Computed values

zinc-blende GeSi, manganese substitutional on silicon (MnSi), an ordered alloy, charge +1, spin 1, about Td symmetry, nucleus: Si with 4 Ge at 2.39 to 2.41 Å, 3.94 Å from the atom with the most spin, mean of 12 alike by HSE06 hybrid DFT (remark: may be spin-contaminated) -> net spin on the atom (in its Voronoi cell) -0.022 electrons, net s spin on the atom (in its PAW sphere) 0.001 electrons, net p spin on the atom (in its PAW sphere) -0.008 electrons, net d spin on the atom (in its PAW sphere) -0.002 electrons
HfO4Zr [Pc], complex formed by a lanthanum substitutional on zirconium and an oxygen monovacancy (LaZr–VO), polar orthorhombic phase, Hf and Zr in alternate (001) planes, charge 0, spin 1/2, on the O site with 1 Hf and 2 Zr at a mean 2.11 Å, about C1 symmetry, nucleus: Hf with 7 O at 2.03 to 2.26 Å, 3.51 Å from the atom with the most spin by PBEsol on HSE06 geometries -> net spin on the atom (in its Voronoi cell) 0.008 electrons
4H-CSi [P63mc], beryllium substitutional on carbon (BeC), 4H polytype, charge -1, spin 1/2, on the quasi-cubic site of C, about Cs symmetry, nucleus: Si with 3 C at 1.88 to 1.92 Å and 1 Be at 2.02 Å, 2.02 Å from the atom with the most spin, mean of 2 alike by PBEsol on HSE06 geometries -> net spin on the atom (in its Voronoi cell) 0.142 electrons
HfO4Si [I41/amd], complex formed by a boron substitutional on silicon and a phosphorus substitutional on silicon (BSi–PSi), charge +1, spin 1/2, about Cs symmetry, nucleus: Hf with 8 O at 2.09 to 2.36 Å, 2.36 Å from the atom with the most spin by DD-PBE0 on HSE06 geometries -> net spin on the atom (in its Voronoi cell) -0.009 electrons
beta-N4Si3 [P63/m], complex formed by a carbon substitutional on silicon and a titanium substitutional on silicon (CSi–TiSi), charge -3, spin 1/2, about C1 symmetry, nucleus: Si with 4 N at 1.67 to 1.76 Å, 3.03 Å from the atom with the most spin by HSE06 hybrid DFT -> net spin on the atom (in its Voronoi cell) 0.004 electrons, net s spin on the atom (in its PAW sphere) 0.003 electrons, net p spin on the atom (in its PAW sphere) 0.001 electrons, net d spin on the atom (in its PAW sphere) 0.001 electrons
diamond-cubic Ge, complex formed by a substitutional carbon atom and a hydrogen interstitial defect (C_Ge–H_i), at the measured lattice, charge 0, spin 1/2, about C3v symmetry, nucleus: Ge with 1 H at 2.17 Å and 3 Ge at 2.41 to 2.42 Å, with the most spin by DD-PBE0 on HSE06 geometries -> net spin on the atom (in its Voronoi cell) 0.387 electrons
HfO2 [Pca21], C on O's site next to C on O's site, charge -1, spin 1/2, on the O site with 4 Hf at a mean 2.18 Å and the O site with 4 Hf at a mean 2.18 Å, about C1 symmetry, nucleus: Hf with 5 O at 2.07 to 2.22 Å and 2 C at 2.14 to 2.18 Å, 2.18 Å from the atom with the most spin by r2SCAN on HSE06 geometries (remark: the electron may be partly the host's own) -> net spin on the atom (in its Voronoi cell) -0.009 electrons
diamond cubic Si [Fd-3m], S on Si's site next to Sn on Si's site, charge +1, spin 1/2, about C3v symmetry, nucleus: Si with 4 Si at 2.35 to 2.36 Å, 3.86 Å from the atom with the most spin, mean of 3 alike by DD-PBE0 on HSE06 geometries (remark: probably depends on the cell's size) -> net spin on the atom (in its Voronoi cell) 0.006 electrons
cubic O3Y2 [Ia-3], zirconium substitutional on yttrium (ZrY), charge 0, spin 1/2, on the Y site with 6 O at a mean 2.28 Å, about C3 symmetry, nucleus: Y with 6 O at 2.25 to 2.33 Å, 3.52 Å from the atom with the most spin, mean of 3 alike by PBEsol on HSE06 geometries -> net spin on the atom (in its Voronoi cell) 0.005 electrons
monoclinic ZrO2 [P21/c], C on O's site next to N on O's site, charge +2, spin 1/2, on the O site with 3 Zr at a mean 2.09 Å and the O site with 3 Zr at a mean 2.09 Å, about C1 symmetry, nucleus: Zr with 6 O at 2.04 to 2.29 Å and 1 C at 2.41 Å, 2.41 Å from the atom with the most spin by DD-PBE0 on HSE06 geometries -> net spin on the atom (in its Voronoi cell) 0.053 electrons
C [Fd-3m], Co on C's site, charge -2, spin 3/2, about Td symmetry, nucleus: C with 3 C at 1.49 Å and 1 Co at 1.78 Å, 1.78 Å from the atom with the most spin, mean of 4 alike by r2SCAN on HSE06 geometries -> net spin on the atom (in its Voronoi cell) 0.146 electrons
zinc-blende AsGa [F-43m], complex formed by an arsenic-on-gallium antisite and a gallium monovacancy (AsGa–VGa), charge 0, spin 1/2, about C1 symmetry, nucleus: As with 3 Ga at 2.42 to 2.45 Å, 3.66 Å from the atom with the most spin by HSE06 hybrid DFT (remark: probably depends on the cell's size) -> net spin on the atom (in its Voronoi cell) 0.040 electrons, net s spin on the atom (in its PAW sphere) 0.004 electrons, net p spin on the atom (in its PAW sphere) 0.020 electrons, net d spin on the atom (in its PAW sphere) 0.001 electrons